When a neutral C vacancy in Nb4GaC2P (P-6m2) (32-atom cell) is calculated with r²SCAN, the average nearest-neighbor outward relaxation at the defect site is 0.006 Å and the largest host-atom relaxation distance is 0.036 Å.